Q: What does r2SCAN+rVV10 give for an O dangling bond (backed by two Hf) near the interface of amorphous HfO2 on monolayer WS2 (1.2 Å into the amorphous HfO2 from interface 1, total charge 0, reaction: O-H + H′2 → O-H′ + HH′) (remark: one path at one site in one model; not checked against measurements)?
A: The energy of the initial state relative to the neutral passivated site alone and H2 in the gas is 0.10 eV, the energy of the transition state relative to the neutral passivated site alone and H2 in the gas is 1.40 eV and the energy of the final state relative to the neutral passivated site alone and H2 in the gas is 0.10 eV.

Task: estimate the DFT-r2SCAN result for a Si dangling bond back-bonded to three Si atoms near the HfO2/Si(001) interface (0.7 Å into the Si from interface 2, the lower (001) face of Si against HfO2, total charge 0, reaction: Si-H + H′2 → Si-H′ + HH′) (remark: one path at one site in one model; the same calculation in HSE06 missed its lab check).
Answer: energy of the initial state relative to the neutral passivated site alone and H2 in the gas 0.05 eV, energy of the transition state relative to the neutral passivated site alone and H2 in the gas 1.85 eV and energy of the final state relative to the neutral passivated site alone and H2 in the gas 0.40 eV

Q: What does DFT-HSE06 give for a Si dangling bond back-bonded to three Si atoms near the Al2O3/Si(001) interface (0.5 Å into the Si from interface 2, the lower (001) face of Si against Al2O3, total charge 0, reaction: Si-H + H′2 → Si-H′ + HH′) (remark: one path at one site in one model; this method missed its lab check)?
A: The energy of the initial state relative to the neutral passivated site alone and H2 in the gas is 0.16 eV, the energy of the transition state relative to the neutral passivated site alone and H2 in the gas is 2.75 eV and the energy of the final state relative to the neutral passivated site alone and H2 in the gas is 0.25 eV.